## In2SbBi [P2_1/m], (010) slab, film thickness 7.2 Å
LDA results
remark: doubtful: the cells may differ in a second way, such as a distortion that only some of them made, so their differences needn't come from the stated change
work function: 4.29 eV